DFT results

interstitial H in amorphous In-Sn oxide (In:Sn = 5:1), Fermi level at the conduction band minimum, against ½H2
functional: DFT-HSE06
remark: a learned potential made the glass; not checked against measurements
standard deviation of the formation energy over sites, charge state +1: 0.22 eV
RMS deviation of the formation energy from its site average (q = -1, q = -1 limited to hydride configurations): 0.42 eV

O at an interstitial site in amorphous In-Ga-Zn oxide (In:Ga:Zn = 3:1:1 at. ratio), Fermi level at the conduction band minimum, against ½O2
functional: HISS
remark: a learned potential made the glass; not checked against measurements, and a related check on crystals missed
standard deviation of the formation energy over sites, charge state 0: 0.26 eV

a-Ga-Zn-O (Ga:Zn = 1:1) containing an F_i defect, Fermi level at the conduction band minimum, against ½F2
functional: DD-PBE0
remark: a learned potential made the glass; not checked against measurements
standard deviation of the formation energy over sites, charge state -1: 0.32 eV

a-In-Nb-O (In:Nb = 5:1) containing an H_i defect, Fermi level at the conduction band minimum, against ½H2
functional: DFT-r2SCAN
remark: a learned potential made the glass; not checked against measurements; single trapped electrons weren't searched, and may be lower in hybrids; some of its traps are shallow in r2SCAN, and may ionise in a larger cell
standard deviation of the formation energy over sites, charge state -1: 0.41 eV

a-In-Ga-O (In:Ga = 2:1) containing an Cl_i defect, Fermi level at the conduction band minimum, against ½Cl2
functional: DD-PBE0
remark: a learned potential made the glass; not checked against measurements
standard deviation of the formation energy over sites, charge state -1: 0.33 eV

H at an interstitial site in amorphous In-W-Zn oxide (In:W:Zn = 3:1:2 at. ratio), Fermi level at the conduction band minimum, against ½H2
functional: DFT-r2SCAN
remark: a learned potential made the glass; not checked against measurements; single trapped electrons weren't searched, and may be lower in hybrids
standard deviation of the formation energy over sites, charge state +1: 0.21 eV
standard deviation of the formation energy over sites, charge state -1: 0.47 eV
RMS deviation of the formation energy from its site average (q = -1, q = -1 limited to hydride configurations): 0.37 eV

F on O's site in amorphous InGaZnO4 (cooled at 270 K/ps), Fermi level at the conduction band minimum, against ½F2 and ½O2
functional: HISS
remark: a learned potential made the glass; not checked against measurements; some of its traps are shallow in r2SCAN, and may ionise in a larger cell
standard deviation of the formation energy over sites, charge state -1: 0.59 eV

an O vacancy in amorphous In-Sn-Zn oxide (In:Sn:Zn = 3:1:2), Fermi level at the conduction band minimum, against ½O2
functional: DD-PBE0
remark: a learned potential made the glass; not checked against measurements; some of its traps are shallow in r2SCAN, and may ionise in a larger cell; at some sites another trap is over 1 eV lower
standard deviation of the formation energy over sites, charge state 0: 0.39 eV

an O vacancy in amorphous In-Zn oxide (In:Zn = 5:1), Fermi level at the conduction band minimum, against ½O2
functional: DD-PBE0
remark: a learned potential made the glass; not checked against measurements
standard deviation of the formation energy over sites, charge state +2: 0.60 eV

substitutional Cl on the O site in amorphous In-Ga-O (In:Ga = 3:1), Fermi level at the conduction band minimum, against ½Cl2 and ½O2
functional: DD-PBE0
remark: a learned potential made the glass; not checked against measurements; some sites trap no further electrons
standard deviation of the formation energy over sites, charge state +1: 0.31 eV

a-In-Sn-O (In:Sn = 9:1) containing an H_i defect, Fermi level at the conduction band minimum, against ½H2
functional: DD-PBE0
remark: a learned potential made the glass; not checked against measurements; some of its traps are shallow in r2SCAN, and may ionise in a larger cell
standard deviation of the formation energy over sites, charge state -1: 0.55 eV

vacant O site in amorphous In–Ga–Sn oxide (In:Ga:Sn = 1:1:1), Fermi level at the conduction band minimum, against ½O2
functional: DFT-r2SCAN
remark: a learned potential made the glass; not checked against measurements; some of its traps are shallow in r2SCAN, and may ionise in a larger cell
standard deviation of the formation energy over sites, charge state 0: 0.54 eV

a-In-Zn-O (In:Zn = 2:1) containing an O_i defect, Fermi level at the conduction band minimum, against ½O2
functional: DFT-r2SCAN
remark: a learned potential made the glass; not checked against measurements, and a related check on crystals missed
standard deviation of the formation energy over sites, charge state -2: 0.28 eV

N on O's site in amorphous Ga-Zn oxide (Ga:Zn = 5:1), Fermi level at the conduction band minimum, against ½N2 and ½O2
functional: HSE06 (relaxed in HSE06)
remark: a learned potential made the glass; not checked against measurements, and a related check on crystals missed
standard deviation of the formation energy over sites, charge state +1: 0.47 eV
standard deviation of the formation energy over sites, charge state 0: 0.16 eV
standard deviation of the formation energy over sites, charge state -1: 0.22 eV

H at an interstitial site in amorphous In-Ga-Zn oxide (In:Ga:Zn = 10:1:1 at. ratio), Fermi level at the conduction band minimum, against ½H2
functional: DFT-HSE06
remark: a learned potential made the glass; not checked against measurements
RMS deviation of the formation energy from its site average (q = -1, q = -1 limited to hydride configurations): 0.45 eV